Simulation summary

formula, system, functional, remark, a_iso(²⁷Al) [MHz], b(²⁷Al) = (A∥ − A_iso)/2 [MHz]
α-alumina, "cobalt substituting for aluminum, charge +1, spin 1/2, about C3 symmetry, nucleus: Al with 6 O at 1.84 to 2.04 Å, 3.57 Å from the atom with the most spin, mean of 3 alike", r²SCAN on HSE06 geometries, the isotropic part lacks core polarization, 0.87, 0.65
aluminum nitride, "platinum substituting for aluminum, charge +2, spin 1/2, about Cs symmetry, nucleus: Al with 4 N at 1.85 to 1.94 Å, 2.97 Å from the atom with the most spin, mean of 2 alike", DD-PBE0 on HSE06 geometries, the isotropic part lacks core polarization, -5.04, 0.41